Calculated properties

[r2SCAN meta-GGA] C migration along a Σ3 [1-10](112) symmetric tilt boundary of bcc-W (remark: this method missed its lab check): segregation energy from the energetically most favorable site in bulk tungsten (negative if exothermic) = -1.70 eV